DFT results

* La3Fe2O10 [C2/m]: r2SCAN+U single-axis rms displacement u_rms (La, 0 K) 0.037 Å, single-axis rms displacement u_rms (Fe, 0 K) 0.038 Å, single-axis rms displacement u_rms (O, 0 K) 0.059 Å
* monoclinic Y4C7 (yttrium carbide) [P21/c]: r2SCAN single-axis rms displacement u_rms (Y, 0 K) 0.037 Å, single-axis rms displacement u_rms (C, 0 K) 0.059 Å
* SrTcO3 [Pnma]: r2SCAN single-axis rms displacement u_rms (Sr, 0 K) 0.041 Å, single-axis rms displacement u_rms (Tc, 0 K) 0.029 Å, single-axis rms displacement u_rms (O, 0 K) 0.058 Å
* Ca3SbP [Pmmn]: r2SCAN+rVV10 single-axis rms displacement u_rms (Ca, 0 K) 0.057 Å, single-axis rms displacement u_rms (Sb, 0 K) 0.042 Å, single-axis rms displacement u_rms (P, 0 K) 0.053 Å
* tetragonal intermetallic TiPd4Al5 [P4/mmm]: r2SCAN single-axis rms displacement u_rms (Ti, 0 K) 0.043 Å, single-axis rms displacement u_rms (Pd, 0 K) 0.040 Å, single-axis rms displacement u_rms (Al, 0 K) 0.051 Å
* Na4WO5 [P-1]: r2SCAN single-axis rms displacement u_rms (Na, 0 K) 0.063 Å, single-axis rms displacement u_rms (W, 0 K) 0.029 Å, single-axis rms displacement u_rms (O, 0 K) 0.055 Å
* LT-Li6PS5I: r2SCAN single-axis rms displacement u_rms (Li, 0 K) 0.102 Å, single-axis rms displacement u_rms (P, 0 K) 0.049 Å, single-axis rms displacement u_rms (S, 0 K) 0.058 Å, single-axis rms displacement u_rms (I, 0 K) 0.048 Å
* tetragonal AgCu2VSe4 (silver copper vanadium selenide) [P-42m]: r2SCAN single-axis rms displacement u_rms (Ag, 0 K) 0.050 Å, single-axis rms displacement u_rms (Cu, 0 K) 0.050 Å, single-axis rms displacement u_rms (V, 0 K) 0.041 Å, single-axis rms displacement u_rms (Se, 0 K) 0.044 Å
* triclinic YO2 (yttrium oxide) [P-1]: r2SCAN single-axis rms displacement u_rms (Y, 0 K) 0.035 Å, single-axis rms displacement u_rms (O, 0 K) 0.060 Å
* hexagonal YCuSi (yttrium copper silicide) [P63/mmc]: r2SCAN single-axis rms displacement u_rms (Y, 0 K) 0.039 Å, single-axis rms displacement u_rms (Cu, 0 K) 0.045 Å, single-axis rms displacement u_rms (Si, 0 K) 0.050 Å
* monoclinic CsWCl6 (cesium tungsten chloride) [C2/c]: r2SCAN+U+rVV10 single-axis rms displacement u_rms (Cs, 0 K) 0.051 Å, single-axis rms displacement u_rms (W, 0 K) 0.038 Å, single-axis rms displacement u_rms (Cl, 0 K) 0.064 Å
* monoclinic Ca5P8 (calcium phosphide) [C2/m]: r2SCAN single-axis rms displacement u_rms (Ca, 0 K) 0.053 Å, single-axis rms displacement u_rms (P, 0 K) 0.050 Å